Calculations on B on Si's site next to C on N's site in beta-Si3N4 (space group P63/m) (charge -1, spin 1/2, on the N site with 3 Si at a mean 1.73 Å, about Cs symmetry, nucleus: N with 3 Si at 1.72 to 1.74 Å, 2.92 Å from the atom with the most spin, mean of 2 alike) with r2SCAN on HSE06 geometries (remark: in a test radical the isotropic part was over 25% off the all-electron value) yield an isotropic ¹⁴N hyperfine coupling a of 2.94 MHz and an axial ¹⁴N hyperfine coupling b (A∥ = a + 2b) of 0.82 MHz.
With r2SCAN on HSE06 geometries, we obtain for the H_i–Vac_Ga center in wurtzite gallium(III) nitride (charge 0, spin 1, about Cs symmetry, nucleus: N with 3 Ga at 1.88 to 1.89 Å, 3.41 Å from the atom with the most spin) (remark: in a test radical the isotropic part was over 25% off the all-electron value) an isotropic ¹⁴N hyperfine coupling a of 12.5 MHz and an axial ¹⁴N hyperfine coupling b (A∥ = a + 2b) of 4.32 MHz.